We ran PBEsol on α-cesium perrhenate (#141) and found that its volume is 21.3 Å³ per atom.
When the (010) Al6PAs5 surface (#8) (12.0 Å film) is calculated with HSE06, the ionization potential is 5.86 eV.
We ran r2SCAN on the (11-20) V2GaC surface (#166) (8.7 Å film) and found that its surface energy is 2.59 J/m².
We ran r2SCAN on a neutral vacant Na site (VNa) in NaTaN2 (#122) (32-atom cell) and found that its net spin moment of the cell is 1 μB and its largest spin moment on one atom is 0.142 μB.
We ran r2SCAN on Br on the O site (BrO) in cubic strontium titanate (1 in 24) and found that its mean distance from the doped site to its 2 nearest neighbours is 2.332 Å and its change in volume per atom is 4.837 %.
When Na on the Nb site (NaNb) (8-fold site) in pentaniobium trisilicide (Nb5Si3) (#193) (1 in 20) is calculated with r2SCAN, the lattice constant a is 7.560 Å, the lattice constant c is 5.263 Å, the mean distance from the doped site to its 8 nearest neighbours is 2.686 Å and the change in volume per atom is 0.307 %.
We ran PBEsol on the (110) Ru3PtGeSi3 surface (#99) (6.3 Å film) and found that its work function is 4.92 eV.
When a sheet of Ni2AsSe2 (P63/mmc) (1 layer) is calculated with rev-vdW-DF2, the density of states within about 0.2 eV of the Fermi level is 0.541 states/eV per atom.
We ran MACE-MPA-0+D3(BJ) (machine-learned potential) on an isolated sheet of ordered W0.6Mo0.4SSe (#8) (2 layers) and found that its cleavage energy is 0.52 J/m².
We ran EAM (force field) on TaPt14Cu (#123) and found that its shear modulus (Hill average) is 60.93 GPa, its Young's modulus (Hill average) is 169.7 GPa, its elastic constant C11 is 355.7 GPa, its elastic constant C12 is 195.1 GPa, its elastic constant C13 is 238.6 GPa and its elastic constant C33 is 318.5 GPa.
We ran HSE06 on a neutral I vacancy in Ca2NI (P63/mmc) (32-atom cell, from the pure elements) (remark: doubtful: it includes the strain energy of another functional's geometry) and found that its formation energy is 3.23 eV.
We ran vdW-DF-cx on FeCoSi (#62) and found that its net magnetic moment is 0.82 μB per atom.
When ScAgTe2 (P2/m) is calculated with HSE06, the calculated band gap is 1.11 eV.
When the (001) Sc5CN4 surface (#87) (6.7 Å film) is calculated with PBEsol, the density of states within about 0.2 eV of the Fermi level is 0.381 states/eV per atom.
We ran r2SCAN on K3BP2 (#15) and found that its calculated band gap is 2.04 eV.
When a neutral vacant Zn site (VZn) (site 5 of 5) in CdHgZn5Te7 (#160) (42-atom cell) is calculated with r2SCAN, the mean outward shift of the defect site's first shell of neighbours is -0.127 Å and the largest shift of a host atom is 0.301 Å.
When neutral antisite Ga on the In sublattice (GaIn) in In2Ga2Al3Sb7 (#44) (28-atom cell, from the pure elements) is calculated with PBEsol, the formation energy is -0.09 eV.
We ran PBEsol on La3Rh2Ga3 (#189) and found that its density of states within about 0.4 eV of the Fermi level is 0.788 states/eV per atom and its highest zone-centre vibration of the computed cell is 178.6 cm⁻¹.
When TaSi2C3 (#119) is calculated with PET-OMAD-S (machine-learned potential), the lowest optical phonon at the zone centre (negative if imaginary) is 161.2 cm⁻¹.
We ran PET-OMat-S (machine-learned potential) on a neutral Zr vacancy (next to 3 Mg, 12 Ni and 1 Zr) in MgZr3Ni8 (Cm) (36-atom cell, from the pure elements) and found that its formation energy is 1.87 eV.
When the (010) In3Al2N3P2 surface (#8) (3.6 Å film) is calculated with PBEsol, the electron affinity is 3.71 eV.
When ScAgZnAl (#216) is calculated with r²SCAN+SOC, the formation energy is -0.35 eV per atom.
We ran r2SCAN on Ni on the Cu site (NiCu) (site 1 of 3) in Cu5In (#65) (1 in 30) and found that its substitution energy is -0.12 eV.
When In on the Sb site (InSb) in ScHfSb (#129) (1 in 8) is calculated with vdW-DF-C09, the density of states within about 0.4 eV of the Fermi level is 0.787 states/eV per atom.
When the (100) La2Ni3Si2 surface (#12) (9.5 Å film) is calculated with r2SCAN, the work function is 2.34 eV.
When SrTiIr (#129) is calculated with PBEsol, the density of states within about 0.2 eV of the Fermi level is 1.105 states/eV per atom.
We ran HSE06 on neutral interstitial O (O_i) in Ca3TaO6 (#148) (40-atom cell, from the pure elements) (remark: doubtful: it includes the strain energy of another functional's geometry) and found that its formation energy is -2.13 eV.
We ran r²SCAN+rVV10 on a neutral vacant O site (VO) (site 3 of 8) in Ti3SiO8 (#8) (36-atom cell) and found that its calculated widest gap near the Fermi level is 2.919 eV and its calculated gap between filled and empty levels is 0.134 eV.
When a neutral vacant Pt site (VPt) (5-fold site) in Sr3Pt4Ga7 (#2) (28-atom cell, from the pure elements) is calculated with HSE06 (remark: doubtful: it includes the strain energy of another functional's geometry), the formation energy is 2.46 eV.
We ran AM05 on neutral B at an interstitial site (B_i) in LaYAl2 (#225) (32-atom cell) and found that its density of states within about 0.4 eV of the Fermi level is 0.539 states/eV per atom.
We ran HSE06 on La2Ni2Zn (#12) and found that its volume is 20.6 Å³ per atom.
When the (11-20) ordered AlP0.4As0.2Sb0.4 surface (#160) (4.1 Å film) is calculated with PBEsol, the surface energy is 0.57 J/m².